1. Hf2NbMn3 (Amm2): r2SCAN electronic density of states N(E_F) with SO coupling 0.88 per eV per atom, cohesive energy per atom with spin-orbit coupling (SOC) 4.78 eV per atom
2. VCrNiIr (Pmmm): r2SCAN electronic density of states N(E_F) with SO coupling 0.80 per eV per atom, cohesive energy per atom with spin-orbit coupling (SOC) 5.03 eV per atom
3. SrAu2InGa (P4/nmm): r2SCAN electronic density of states N(E_F) with SO coupling 0.42 per eV per atom
4. Ag2Au5Al2 (C2/m): r2SCAN electronic density of states N(E_F) with SO coupling 0.28 per eV per atom
5. Zr10Al3Sb3 (P-62m): r2SCAN electronic density of states N(E_F) with SO coupling 0.46 per eV per atom
6. Ti3CoIr2GaAl2 (Amm2): r2SCAN electronic density of states N(E_F) with SO coupling 0.34 per eV per atom
7. Sr3SnBi4 (Pmn21): r2SCAN+rVV10 electronic density of states N(E_F) with SO coupling 0.52 per eV per atom
8. Ba2CaTaO6 (C2/m): r2SCAN electronic density of states N(E_F) with SO coupling 0.57 per eV per atom
9. TaCoRuCu (Pmmm): r2SCAN electronic density of states N(E_F) with SO coupling 0.41 per eV per atom, cohesive energy per atom with spin-orbit coupling (SOC) 5.66 eV per atom
10. Ca2InSn (P4/mmm): r2SCAN electronic density of states N(E_F) with SO coupling 0.31 per eV per atom
11. TaNb2Ir (Ama2): r2SCAN electronic density of states N(E_F) with SO coupling 0.46 per eV per atom, cohesive energy per atom with spin-orbit coupling (SOC) 7.18 eV per atom
12. CaMg2Pt (Cmcm): r2SCAN electronic density of states N(E_F) with SO coupling 0.53 per eV per atom, cohesive energy per atom with spin-orbit coupling (SOC) 3.32 eV per atom
13. Nb3WMn8 (P3m1): r2SCAN electronic density of states N(E_F) with SO coupling 0.65 per eV per atom, cohesive energy per atom with spin-orbit coupling (SOC) 4.39 eV per atom
14. TlAgZrTeSeS (P21/m): r2SCAN+rVV10 electronic density of states N(E_F) with SO coupling 0.04 per eV per atom
15. BaCuSn2Se4 (Cmcm): r2SCAN+rVV10 electronic density of states N(E_F) with SO coupling 0.30 per eV per atom
16. YAu4ZnAl2 (R-3m): r2SCAN electronic density of states N(E_F) with SO coupling 0.35 per eV per atom